Simulation summary

surface reaction Mo(cyclo[CCHCHCHCH])(CH2CHCH2)(CO)2_ads → Mo(CH2CHCH2)(CO)2_ads + cyclo[CCHCHCHCH]_ads on Mo(321) | optB88-vdW//rev-vdW-DF2 (remark: this method puts whole depositions too far uphill) | reaction energy relative to isolated adsorbed species, without coadsorbate interactions -1.01 eV
polar orthorhombic (Pca21) HfO2 with Al on 6.25% of the cation sites and compensating vacancies on 1.56% of the O sites, clamped to the polar phase's (111) plane at -2% biaxial strain, in its own lowest orientation, one quasi-random Hf30Al2O63 cell | HSE06 on r2SCAN+rVV10 geometries (remark: not checked against measurements; the polar phase is strongly distorted; the best-oriented polar phase is strongly distorted) | energy relative to the polar o-phase (Pca2_1) film 0.0 meV per formula unit
CoOI + I⁺ + 2e⁻ channel in the electron ionization of gas-phase CoOI2 | PBE0-D3(BJ)//ωB97X-D3(BJ) (remark: not checked against measurements; includes a large, rough spin-orbit shift; a ground state's spin is unsure; an electronic state is unsure) | thermochemical threshold at 0 K 11.18 eV
clean (0001) surface of ruthenium, reaction Hf(MeCp)2Me(OMe) → C14H19HfO* + H* (by C-H scission; Hf(MeCp)2Me(OMe) = methoxo(methyl)bis(methylcyclopentadienyl)hafnium) at a full inhibitor layer of ethanol (bound by EtOH → C2H5O* + ½ H2; 5.7 per nm²), simulation cell cross-section 1.57 nm² | r2SCAN+rVV10 (remark: not checked against measurements) | reaction energy before product desorption, relative to the separated reactants 0.55 eV
OH/H-terminated Si(100)-(2×1) (one of each per dimer, all OH on the same side of the dimer row), Zr atom (bonded to 4 N, and to O of the surface) of intact adsorbed Zr(NMe2)4, adsorption density 0.85 nm⁻² | r2SCAN ΔSCF on r2SCAN+rVV10 geometries (remark: its lab check passed, but had no case like this; its calibration, in a metal, may not carry over; at best metastable, as a reacted form is lower; less sure for a transition metal in a compound) | Zr 3d5/2 XPS peak position on a binding-energy scale zeroed at the adsorbate-free surface's vacuum level and calibrated with one measured line 184.72 eV
SiCl4 on H-terminated 4H-SiC(0001), all top-layer Si dangling bonds capped by H, not dissociated, surface concentration 1.02E14 cm-2 | rev-vdW-DF2//r2SCAN+rVV10 (remark: not checked against measurements) | E_slab+ads − E_slab − E_ads,free -0.28 eV
gaseous InCpCl2, name: dichloro(cyclopentadienyl)indium | ωB97M-V//ωB97X-D3(BJ) | weight of In-centered 5s orbitals in the rearranged anion's excess-electron orbital 37 % | weight of In-centered 5p orbitals in the rearranged anion's excess-electron orbital 24 % | weight of Cl-centered 3p orbitals in the rearranged anion's excess-electron orbital 18 % | weight of C-centered 2p orbitals in the rearranged anion's excess-electron orbital 14 % | portion of the attached electron's MO in the rearranged anion not spanned by the occupied free-atom shells 7 % | RMS radius of the excess-electron orbital in the rearranged anion 2.2 Å
gas-phase oxygen atom transfer reaction WOCl4 + CO → WCl4 + CO2 | r2SCAN-D4//ωB97X-D3(BJ) (remark: the same calculation in ωB97M-V missed its lab check on activation energies; a far lower saddle may exist; strong spin-orbit coupling is left out) | activation enthalpy ΔH‡ at 298 K for the triplet pathway from isolated reactants 312.1 kJ/mol
θ-CuAl2(001) slab with one B atom substituted at the Cu site 1.0 Å below its Al-terminated surface | rev-vdW-DF2 (remark: this method missed its lab check on pure metals) | ΔE for host + BH3(g) → host with B in place of one Cu + 3/2 H2(g) + Cu(s) 0.07 eV | segregation energy E_seg with respect to the same type of site at a depth of 3.5 Å (negative if this site is favoured) -0.39 eV
gas-phase protolysis MoO2Br2 + (CH3)3CNH2 → MoO2((CH3)3CNH)Br + HBr | PBE0-D3(BJ)//ωB97X-D3(BJ) (remark: the same calculation in ωB97M-V missed its lab check on transition metals' reaction enthalpies) | Δ_rH(298 K) 19.5 kJ/mol
amorphous SiO2 with 4.1 OH per nm², reaction O-H* + Ta(NMe2)5 → O-Ta(NMe2)4* + HNMe2 (Ta(NMe2)5 = pentakis(dimethylamido)tantalum), 1.45 nm² cell | r2SCAN+rVV10 (remark: one patch of a glass that a learned potential made; the slab has a lower form) | d(Ta–O) of the new bond in the product 1.97 Å
antiparallel bilayer of SnS2 on GaS sliding from AbbA BaC to AbbA CbA stacking, bottom-up stacking notation, uppercase anions, strained into a commensurate 1×1 cell | r2SCAN+rVV10 (remark: not checked against measurements; the shear stress is rough) | peak interlayer shear stress (out of AbbA BaC stacking) 306 MPa
dissociation of adsorbed CH3CH2CH2 into adsorbed CH3CH2CH and H on the N/Ti-terminated TiN(100) surface | rev-vdW-DF2 (remark: not checked against measurements) | reaction energy relative to isolated adsorbed species, without coadsorbate interactions 1.31 eV
reaction cyclo[CH2CH2CH2CHCHCH]* → chd* + H* on Si-terminated C54-TiSi2(111), chd: 1,3-cyclohexadiene | rev-vdW-DF2 (remark: this method missed its lab check) | reaction barrier measured from the adsorbed reactant 0.95 eV
amorphous HfO2 with 6.7 F atoms/nm², C atom (bonded to 2 C and N) of intact adsorbed aniline, adsorption density 0.84 nm⁻² | PBEsol ΔSCF on r2SCAN+rVV10 geometries (remark: its lab check passed, but had no case like this; one small patch, and a learned potential made the glass; the surface is metastable, as it has a lower form) | C 1s XPS peak position on a binding-energy scale zeroed at the adsorbate-free surface's vacuum level and calibrated with one measured line 292.06 eV
rock salt MgO, native O interstitial, charge +1, spin 1/2, about C2h symmetry, nucleus: O with 6 Mg at 2.10 to 2.13 Å, 2.58 Å from the atom with the most spin, mean of 4 alike | r2SCAN on HSE06 geometries (remark: in a test radical the isotropic part was over 25% off the all-electron value) | isotropic part of the ¹⁷O hyperfine tensor -6.94 MHz | oxygen-17 anisotropic hyperfine constant b, defined by A∥ = a + 2b -7.44 MHz
P21/c-phase ZrO2 with 6.25% of cation sites La, 3.12% of cation sites Ce and 1.56% of O sites vacant to compensate charge, relaxed lattice parameters and positions (zero stress), one Zr29La2CeO63 SQS, no configurational averaging | r2SCAN+rVV10 | theoretical density 5.916 g/cm3 | effective polar phonon wavenumber 327 1/cm
gaseous AsOCl⁺, doublet, cation of: chlorooxoarsenic | ωB97X-D3(BJ) | zero point energy (ZPE) 0.089 eV
aqueous reaction with reactants HF and SiH2(OH)(OSiH3) and products SiH2F(OH) and SiH3(OH), 1 molar in pure water, molecules treated as undissociated, explicit solvent omitted | DLPNO-CCSD(T)/CBS//B3LYP-D4 plus ωB97M-V/SMD solvation (remark: checked against only a few measurements; the continuum hydrates HF too weakly) | Gibbs free energy of reaction at 25 °C -26.7 kJ/mol
fluorinated α-Al2O3(1-102), with 8.2 terminal F and 8.2 bridging F per nm², surface Al atom (bonded to 3 F and 3 O; 1.6 Å below the surface's top heavy atom; one of 10 alike) | r2SCAN ΔSCF on r2SCAN+rVV10 geometries (remark: its lab check passed, but had no case like this; the surface is metastable, as it has a lower form; its calibration, in a metal, may not carry over) | Al 2p3/2 binding energy (referenced to the vacuum level, calibrated to one measured line) 84.54 eV
the aqueous cleavage of the Si-N bond of Si(NH2)2F-NHSiH3 (a cluster model of silicon nitride) by water (helped by HF), 3 further explicit waters, etchant at 1 mol/L, an alternative to the lowest path found, associative path | r2SCAN-D4/SMD//B3LYP-D4 (remark: this method missed its lab check; ωB97M-V's Si-N barriers are far below those from measured etch rates) | Gibbs energy of activation at 25 °C taken as the largest increase from the reactants or any preceding minimum 36.5 kJ/mol
Al [Fm-3m], substitutional Mn-Mn pair on Al sites, AFM pair configuration, d = 4.87 Å vs 4.88 Å on the ideal lattice, 2 host neighbors in common, 108-site cell | RPBE on rescaled r2SCAN geometries (remark: the same calculation in r2SCAN missed its lab check on indium's pairs in Cu and Ag; takes r2SCAN's k-mesh correction, which is too large for this functional; may not be converged with the k-mesh) | E_bind (> 0 attractive, < 0 repulsive) 0.090 eV
Al7GaN8 [Cm], interstitial C, alloy with ordered site occupancies | HSE06 (remark: a lower state may be missing; the host's gap may be too narrow; this method missed its lab check) | (0/-) acceptor level above the valence band 3.53 eV | (0/-) acceptor level below the conduction band 1.70 eV | (-/2-) double acceptor level above the valence band 4.40 eV | (-/2-) double acceptor level below the conduction band 0.83 eV
YZnAl [P63/mmc], r2SCAN structure | LAK + Boltzmann transport with a constant relaxation time (remark: the same calculation in r2SCAN missed its lab check on Hall coefficients for a constant mean free path) | ordinary Hall coefficient for B ∥ a and ω_cτ ≪ 1 at 295 K (R_H < 0 for electrons) 0.938 ×10⁻¹⁰ m³/C | initial slope dρ_H/dB of the ordinary Hall resistivity at 295 K for B ∥ c (negative if electron-like) 2.96 ×10⁻¹⁰ m³/C | ordinary Hall coefficient R_0 in the weak-field limit at 295 K, averaged over directions (negative for electron-like carriers) 1.61 ×10⁻¹⁰ m³/C